Q: What does r2SCAN+rVV10//rev-vdW-DF2 give for Al(CH3CH(CH2)CH3)2(iPr-amd) adsorbed on Al-terminated Ni2Al3(10-11) (iPr-amd: N,N'-diisopropylacetamidinate) (remark: the same calculation in rev-vdW-DF2 missed its lab check on binding energies; some starts fell apart, so it may be short-lived)?
A: The harmonic free energy of adsorption at 10 Pa (200 °C) is -0.01 eV, the harmonic free energy of adsorption at 10 Pa (300 °C) is 0.36 eV and the harmonic free energy of adsorption at 10 Pa (400 °C) is 0.72 eV.

Task: estimate the r2SCAN+rVV10//rev-vdW-DF2 result for AlHI2 on Al/Cu-terminated θ-CuAl2(101) (remark: the same calculation in rev-vdW-DF2 missed its lab check on binding energies).
Answer: harmonic free energy of adsorption at 10 Pa (200 °C) -0.73 eV, harmonic free energy of adsorption at 10 Pa (300 °C) -0.47 eV and harmonic free energy of adsorption at 10 Pa (400 °C) -0.22 eV

Task: estimate the rev-vdW-DF2 result for Rh(acac)3* on Al/Rh-terminated RhAl(110) (acac: acetylacetonate) (remark: this method missed its lab check on binding energies).
Answer: harmonic free energy of adsorption at 10 Pa (200 °C) 0.21 eV, harmonic free energy of adsorption at 10 Pa (300 °C) 0.59 eV and harmonic free energy of adsorption at 10 Pa (400 °C) 0.97 eV

Q: What does optB88-vdW//rev-vdW-DF2 give for AlH2(acac)* on Al-terminated NiAl(100) (acac: acetylacetonate) (remark: the same calculation in rev-vdW-DF2 missed its lab check on binding energies; a bond is so stretched that an adsorbate may be little more than its pieces)?
A: The harmonic free energy of adsorption at 10 Pa (200 °C) is -2.24 eV, the harmonic free energy of adsorption at 10 Pa (300 °C) is -1.92 eV and the harmonic free energy of adsorption at 10 Pa (400 °C) is -1.60 eV.

Task: estimate the optB88-vdW//rev-vdW-DF2 result for AlCl3 adsorbed on the Al/Cu-terminated (001) surface of η2-CuAl, indexed with b < c < a (remark: the same calculation in rev-vdW-DF2 missed its lab check on binding energies).
Answer: harmonic free energy of adsorption at 10 Pa (200 °C) -1.02 eV, harmonic free energy of adsorption at 10 Pa (300 °C) -0.77 eV and harmonic free energy of adsorption at 10 Pa (400 °C) -0.53 eV

Q: What does r2SCAN+rVV10//rev-vdW-DF2 give for MoBr3 surface species on a Mo5Si3(110) slab with silicon termination (remark: the same calculation in rev-vdW-DF2 missed its lab check on binding energies)?
A: The harmonic free energy of adsorption at 10 Pa (200 °C) is -3.62 eV, the harmonic free energy of adsorption at 10 Pa (300 °C) is -3.31 eV and the harmonic free energy of adsorption at 10 Pa (400 °C) is -3.01 eV.

Q: What does rev-vdW-DF2 give for (CH3)3CNH2 adsorbed on Hf/N-terminated HfN(100) (remark: this method missed its lab check on binding energies)?
A: The harmonic free energy of adsorption at 10 Pa (200 °C) is 0.02 eV, the harmonic free energy of adsorption at 10 Pa (300 °C) is 0.28 eV and the harmonic free energy of adsorption at 10 Pa (400 °C) is 0.53 eV.

Q: What does r2SCAN+rVV10//rev-vdW-DF2 give for cyclo[CH2CH2CH2CH2CH2CH2CHCH] adsorbed on Rh(100) (remark: the same calculation in rev-vdW-DF2 missed its lab check on binding energies)?
A: The harmonic free energy of adsorption at 10 Pa (200 °C) is -0.96 eV, the harmonic free energy of adsorption at 10 Pa (300 °C) is -0.68 eV and the harmonic free energy of adsorption at 10 Pa (400 °C) is -0.40 eV.

Task: estimate the rev-vdW-DF2 result for CH3Br on (131)-oriented C54 TiSi2 with a mixed Si/Ti terminating layer (crystal axes chosen so that a < b < c) (remark: this method missed its lab check on binding energies).
Answer: harmonic free energy of adsorption at 10 Pa (200 °C) 0.13 eV, harmonic free energy of adsorption at 10 Pa (300 °C) 0.35 eV and harmonic free energy of adsorption at 10 Pa (400 °C) 0.57 eV

Task: estimate the optB88-vdW//rev-vdW-DF2 result for SiCl2F2(ads) on Ti5Si3(0001) with Si/Ti termination (remark: the same calculation in rev-vdW-DF2 missed its lab check on binding energies; the program warned about an electronic state).
Answer: harmonic free energy of adsorption at 10 Pa (200 °C) -0.90 eV, harmonic free energy of adsorption at 10 Pa (300 °C) -0.64 eV and harmonic free energy of adsorption at 10 Pa (400 °C) -0.39 eV

Task: estimate the rev-vdW-DF2 result for BH2OC(CF3)(CHC(CF3)(O))* on Ir(100) (remark: this method missed its lab check on binding energies; a lower, chelated state may have been missed; some starts fell apart, so it may be short-lived).
Answer: harmonic free energy of adsorption at 10 Pa (200 °C) -0.48 eV, harmonic free energy of adsorption at 10 Pa (300 °C) -0.18 eV and harmonic free energy of adsorption at 10 Pa (400 °C) 0.13 eV

Task: estimate the rev-vdW-DF2 result for C2H2 adsorbed on Al-terminated D023-ZrAl3(110) (remark: this method missed its lab check on binding energies).
Answer: harmonic free energy of adsorption at 10 Pa (200 °C) -1.26 eV, harmonic free energy of adsorption at 10 Pa (300 °C) -1.00 eV and harmonic free energy of adsorption at 10 Pa (400 °C) -0.74 eV

Q: What does r2SCAN+rVV10//rev-vdW-DF2 give for adsorbed CH2CHCHCH2 on silicon-terminated MoSi2(10-11) (hexagonal polymorph) (remark: the same calculation in rev-vdW-DF2 missed its lab check on binding energies)?
A: The harmonic free energy of adsorption at 10 Pa (200 °C) is -0.37 eV, the harmonic free energy of adsorption at 10 Pa (300 °C) is -0.09 eV and the harmonic free energy of adsorption at 10 Pa (400 °C) is 0.19 eV.

Q: What does rev-vdW-DF2 give for ring fragment cyclo[CH(SiH3)CHCHCHCH] on Si-terminated ZrSi2(021), axes c < a < b (remark: this method missed its lab check on binding energies)?
A: The harmonic free energy of adsorption at 10 Pa (200 °C) is 0.02 eV, the harmonic free energy of adsorption at 10 Pa (300 °C) is 0.30 eV and the harmonic free energy of adsorption at 10 Pa (400 °C) is 0.58 eV.

Task: estimate the r2SCAN+rVV10//rev-vdW-DF2 result for Al(CH3)2F(ads) on RuAl(110) with Al/Ru termination (remark: the same calculation in rev-vdW-DF2 missed its lab check on binding energies; some starts fell apart, so it may be short-lived; the slab's lower magnetic state isn't used).
Answer: harmonic free energy of adsorption at 10 Pa (200 °C) -0.71 eV, harmonic free energy of adsorption at 10 Pa (300 °C) -0.43 eV and harmonic free energy of adsorption at 10 Pa (400 °C) -0.15 eV

Task: estimate the rev-vdW-DF2 result for Ni(dmap)2 adsorbed on Ni/Si-terminated NiSi(111) (dmap: 1-dimethylamino-2-propoxide) (remark: this method missed its lab check on binding energies; some starts fell apart, so it may be short-lived).
Answer: harmonic free energy of adsorption at 10 Pa (200 °C) -3.36 eV, harmonic free energy of adsorption at 10 Pa (300 °C) -3.08 eV and harmonic free energy of adsorption at 10 Pa (400 °C) -2.81 eV